First-principles data

r2SCAN+rVV10 run on a free-standing (011) film of 8 cation layers cut from monoclinic (P21/c) HfO2, with 1 H2O taken up on each face per 37 Å² cell (remark: not checked against measurements) finished: cation sublattice layer spacing L1–L2 (L1 at the surface, both faces averaged) = 1.400 angstrom, cation sublattice layer spacing L2–L3 (L1 at the surface, both faces averaged) = 2.200 angstrom, cation sublattice layer spacing L3–L4 (L1 at the surface, both faces averaged) = 1.502 angstrom, cation sublattice layer spacing L4–L5 (L1 at the surface, both faces averaged) = 2.159 angstrom
r2SCAN+rVV10 run on free-standing (010) slab of antipolar orthorhombic (Pbca) ZrO2 with 6 cation layers, top and bottom surfaces each with 2 O swapped for as many NH per 51 Å², Miller indices of the 10.1 × 5.3 × 5.1 Å cell (remark: not checked against measurements) finished: cation sublattice layer spacing L1–L2 (L1 at the surface, both faces averaged) = 2.493 angstrom, cation sublattice layer spacing L2–L3 (L1 at the surface, both faces averaged) = 2.652 angstrom, cation sublattice layer spacing L3–L4 (L1 at the surface, both faces averaged) = 2.625 angstrom